Simulation summary

| Crystal | Space group | Theory | Remark | Bulk over shear modulus | Longitudinal sound speed [km/s] | Transverse sound speed [km/s] | Mean sound speed [km/s] | Debye temperature [K] | Minimum lattice thermal conductivity [W/(m K)] | expt. |
|---|---|---|---|---|---|---|---|---|---|---|
| LaPt4In6 | I-42m | DFT-r2SCAN | metallic, and in good metals electrons carry most of the heat | 1.98 | 4.07 | 2.23 | 2.49 | 262 | 0.60 | - |
| SiTiV | Pnma, no. 62 | DFT-r2SCAN | metallic, and in good metals electrons carry most of the heat | 1.70 | 7.91 | 4.54 | 5.04 | 619 | 1.6 | - |
| In3PdSr | I4mm, no. 107 | DFT-r2SCAN | metallic, and in good metals electrons carry most of the heat | 2.93 | 3.46 | 1.68 | 1.88 | 190 | 0.44 | - |
| AlNiPt2 | I4/mmm, no. 139 | DFT-r2SCAN | metallic, and in good metals electrons carry most of the heat | 2.52 | 4.83 | 2.46 | 2.76 | 343 | 0.95 | - |
| LaSr4Te5 | I4/mmm, no. 139 | r²SCAN+rVV10 | metallic, and in good metals electrons carry most of the heat | 1.66 | 3.77 | 2.18 | 2.42 | 218 | 0.41 | - |
| Ni7Ir3 | C2/m | DFT-r2SCAN | metallic, and in good metals electrons carry most of the heat | 2.29 | 5.31 | 2.79 | 3.12 | 408 | 1.2 | - |
| Cu7Pd3 | C2/m, no. 12 | DFT-r2SCAN | metallic, and in good metals electrons carry most of the heat | 3.18 | 4.89 | 2.30 | 2.59 | 332 | 0.98 | - |
| B6Co2Y5 | R-3m, no. 166 | DFT-r2SCAN | metallic, and in good metals electrons carry most of the heat | 1.34 | 6.24 | 3.81 | 4.21 | 507 | 1.3 | - |
| Ag3AlGa4La2 | P-4m2, no. 115 | DFT-r2SCAN | metallic, and in good metals electrons carry most of the heat | 2.22 | 4.29 | 2.28 | 2.54 | 275 | 0.65 | - |
| InSbO3 | R-3 | r²SCAN+rVV10 | - | 1.66 | 3.49 | 2.01 | 2.24 | 261 | 0.64 | - |
| C7H6HgI2N2 | P21/c, no. 14 | r²SCAN+rVV10 | - | 2.80 | 2.22 | 1.09 | 1.23 | 149 | 0.41 | - |
| AlZnZr | P-6m2, no. 187 | DFT-r2SCAN | metallic, and in good metals electrons carry most of the heat | 1.33 | 6.33 | 3.88 | 4.28 | 492 | 1.2 | - |
| Ag2S4SbY | P2/m, no. 10 | DFT-r2SCAN | - | 3.65 | 4.18 | 1.87 | 2.11 | 227 | 0.57 | - |
| FePt4Rh5 | P4/mmm, no. 123 | DFT-r2SCAN | metallic, and in good metals electrons carry most of the heat | 2.49 | 5.04 | 2.58 | 2.89 | 355 | 0.97 | - |
| C3H5LiO4 | P21/c, no. 14 | r²SCAN+rVV10 | - | 2.29 | 4.38 | 2.30 | 2.57 | 367 | 1.1 | - |
| S11Ta2Tl4 | P-1, no. 2 | r²SCAN+rVV10 | - | 3.11 | 2.36 | 1.12 | 1.26 | 128 | 0.30 | - |
| AgAuBa2P2 | P-6m2, no. 187 | r²SCAN+rVV10 | - | 1.63 | 4.06 | 2.36 | 2.62 | 265 | 0.56 | - |
| CSc8Se3Te3 | R-3m, no. 166 | DFT-r2SCAN | metallic, and in good metals electrons carry most of the heat | 1.53 | 5.06 | 2.99 | 3.31 | 345 | 0.75 | - |
| CuS3V | Pnma, no. 62 | DFT-r2SCAN | - | 2.02 | 4.65 | 2.54 | 2.83 | 322 | 0.79 | - |
| Al6C3N2 | R-3m, no. 166 | DFT-r2SCAN | - | 1.48 | 10.5 | 6.29 | 6.96 | 926 | 2.6 | - |
| ZnSe | R3m | DFT-r2SCAN | - | 2.19 | 4.45 | 2.37 | 2.65 | 278 | 0.64 | ZnSe (F-43m): longitudinal speed of sound 4.58 km/s, transverse speed of sound 2.46 km/s, Debye temperature 276 K |
| NbTiWZn | P4mm, no. 99 | DFT-r2SCAN | metallic, and in good metals electrons carry most of the heat | 3.72 | 4.75 | 2.11 | 2.38 | 281 | 0.78 | - |
| P4N4Cl8 | P42/n | r²SCAN+rVV10 | - | 1.34 | 3.24 | 1.98 | 2.19 | 237 | 0.53 | - |
| C10H13ClO2 | P21, no. 4 | r²SCAN+rVV10 | - | 2.72 | 3.57 | 1.77 | 1.99 | 285 | 0.92 | - |